Simulation summary

the reaction cyclo[C(C(CH)(CH3))CHCHC(CH3)CHCH]* → cyclo[C(C(CH)(CH3))CHCHC(CH2)CHCH]* + H* on Ru(10-11) by RPBE//rev-vdW-DF2 (remark: not checked against measurements) -> reaction energy (each species adsorbed separately) -0.30 eV
decomposition of HCOOH* to HCOO* + H* over Mo(110) in the presence of coadsorbed cyclopentadienyl (Cp) at 2.3 nm⁻², 1.75 nm² surface supercell by RPBE//rev-vdW-DF2 (remark: not checked against measurements) -> reaction energy (each species adsorbed separately) -1.18 eV
the reaction Rh(C2H4)2(Cp)* + H* → Rh(C2H4)2* + CpH* on Rh(211) by r2SCAN+rVV10//rev-vdW-DF2 (remark: this method puts whole depositions too far uphill; a pose with a barely broken bond is lower; the slab's lower magnetic state isn't used) -> reaction energy (each species adsorbed separately) -1.33 eV
bare Cu(111), reaction triazole → C2H2N3* + H* (by N-H scission; triazole = 1,2,4-triazole), 0.88 nm² cell by rev-vdW-DF2//r2SCAN+rVV10 (remark: not checked against measurements) -> reaction energy (from the separated reactants to the adsorbed products) -0.82 eV
clean Si(001)-2x1, reaction GeH4(g) → GeH3* + H* (dissociative adsorption) at neighbouring atoms of two dimers in one row (bare Ge and bare Ge), surface cell area 2.36 nm² by HSE06-D3(BJ)//r2SCAN+rVV10 (remark: not checked against measurements; a state with two lone dangling bonds may have a lower, spin-polarized form) -> reaction energy (from the separated reactants to the product) -1.68 eV
amorphous Ta2O5 with 4.7 OH per nm², reaction [C2H5O]* + Ru(tmm)(CO)3 → [C2H5O]Ru(tmm)(CO)2* + CO (Ru(tmm)(CO)3 = tricarbonyl(trimethylenemethane)ruthenium) at a full inhibitor layer of ethanol (bound by EtOH + OH* → C2H5O* + H2O; 4.7 per nm²), less one molecule per cell,, 1.27 nm² cell by rev-vdW-DF2//r2SCAN+rVV10 (remark: not checked against measurements; one patch of a glass that a learned potential made; the slab has a lower form) -> reaction energy (from the separated reactants to the adsorbed products) 1.02 eV, reaction energy (from the separated reactants to the separated products) 1.16 eV
amorphous HfO2 surface bearing 6.7 OH groups per nm², reaction O-H* + MoCl5 → O-MoCl4* + HCl at a full inhibitor layer of ethanol (bound by EtOH + OH* → C2H5O* + H2O; 5.9 per nm²), 1.19 nm² surface unit cell by rev-vdW-DF2//r2SCAN+rVV10 (remark: not checked against measurements; one patch of a glass that a learned potential made) -> reaction energy (from the separated reactants to the separated products) -0.19 eV
dissociation of adsorbed SiHCl2 into adsorbed SiHCl and Cl on Ir(111) by RPBE//rev-vdW-DF2 (remark: not checked against measurements) -> reaction energy (each species adsorbed separately) -0.14 eV
Ta(C2H5)Br4(a) → Ta(C2H4)Br4(a) + H(a) on the Al-terminated (110) face of Al3Ta by optB88-vdW//rev-vdW-DF2 (remark: this method puts whole depositions too far uphill) -> reaction energy (each species adsorbed separately) 0.36 eV
reaction Ta((CH3)3CN)(NH2)* → Ta((CH3)3CNH)(NH)* on N-terminated ε-TaN(10-11) by optB88-vdW//rev-vdW-DF2 (remark: this method puts whole depositions too far uphill) -> reaction energy (each species adsorbed separately) 0.17 eV
Mo(NH3)F6* → MoF6* + NH3* on the Mo/N-terminated β-Mo2N(001) surface by optB88-vdW//rev-vdW-DF2 (remark: this method puts whole depositions too far uphill; the program warned about an electronic state) -> reaction energy (each species adsorbed separately) 0.02 eV
methylated amorphous SiO2 (a model of SiOCH), with 2.8 Si-CH3 and 1.4 OH per nm², reaction Ru(tmm)(CO)3 → Ru(tmm)(CO)2* + CO (Ru(tmm)(CO)3 = tricarbonyl(trimethylenemethane)ruthenium) at a full inhibitor layer of butyltrihydroxysilane (bound by Si(nBu)(OH)3 → SiC4H11O3* + H*; 2.8 per nm²), less one molecule per cell,, 1.45 nm² cell by optB88-vdW//r2SCAN+rVV10 (remark: not checked against measurements; one patch of a glass that a learned potential made; the slab may have a lower form) -> reaction energy (from the separated reactants to the adsorbed products) 0.77 eV, reaction energy (from the separated reactants to the separated products) 1.07 eV